## SrCrPO2 (P4/mmm), at 4 GPa
r2SCAN results
density of states within about 0.2 eV of the Fermi level: 0.621 states/eV per atom

## Zr3Pd3Al2Ga (Amm2)
MN15-L results
density of states within about 0.2 eV of the Fermi level: 0.488 states/eV per atom

## NbRuFeIn (F-43m), +1.5% biaxial strain in the (001) plane
LDA results
density of states within about 0.2 eV of the Fermi level: 0.294 states/eV per atom
mean Fermi velocity: 2.013 10⁵ m/s

## PtCu3 (P4/nmm), +2.4% biaxial strain in the (001) plane
WC results
density of states within about 0.2 eV of the Fermi level: 0.478 states/eV per atom

## CuSnSb2 (copper tin antimonide) (I-42d), at 3 GPa
BEEF-vdW results
density of states within about 0.2 eV of the Fermi level: 0.529 states/eV per atom

## RuAgCu2 intermetallic (P2/m), (001) biaxial strain, ε = +3.6%
PBEsol results
density of states within about 0.2 eV of the Fermi level: 0.570 states/eV per atom
mean Fermi velocity: 4.296 10⁵ m/s
energy relative to the unstrained cell: 36.29 meV/atom
mean in-plane stress, positive in tension: 11.05 GPa

## Co2NiAg3 intermetallic (P3m1), (0001) biaxial strain, ε = +2%
PBEsol results
density of states within about 0.2 eV of the Fermi level: 1.048 states/eV per atom
spin polarisation near the Fermi level: -69.45 %
largest spin moment on one atom: 1.798 μB
mean in-plane stress, positive in tension: 5.514 GPa

## Ta2NbIr3Ga3 intermetallic (Amm2)
TM results
density of states within about 0.2 eV of the Fermi level: 0.374 states/eV per atom

## Sc3BiTe2 (scandium bismuth telluride) (Immm)
PBEsol results
density of states within about 0.2 eV of the Fermi level: 0.618 states/eV per atom

## PtVGeSi (P4mm)
r2SCAN results
density of states within about 0.2 eV of the Fermi level: 0.629 states/eV per atom

## Y4PdCu2Zn intermetallic (R-3m)
BEEF-vdW results
density of states within about 0.2 eV of the Fermi level: 0.650 states/eV per atom

## Sc2AuAl intermetallic (P4/mmm), cell parameters taken from Sc2AuIn
HISS+SOC results
density of states within about 0.2 eV of the Fermi level: 0.462 states/eV per atom
mean Fermi velocity: 5.242 10⁵ m/s

## ScPd3B (scandium palladium boride) (Pm-3m)
r2SCAN results
density of states within about 0.2 eV of the Fermi level: 0.675 states/eV per atom
shear modulus (Hill average): 22.42 GPa
Young's modulus (Hill average): 64.38 GPa
elastic constant C11: 269.3 GPa
elastic constant C12: 115.6 GPa
elastic constant C44: 6.48 GPa

## L12 TiAl3
WC results
density of states within about 0.2 eV of the Fermi level: 0.589 states/eV per atom
mean Fermi velocity: 5.232 10⁵ m/s

## Au5Ag4Bi intermetallic (P3m1), cell parameters taken from Au5In4Bi
BEEF-vdW results
density of states within about 0.2 eV of the Fermi level: 0.412 states/eV per atom

## Y5OSe4 (I4/m)
PBEsol results
density of states within about 0.2 eV of the Fermi level: 0.523 states/eV per atom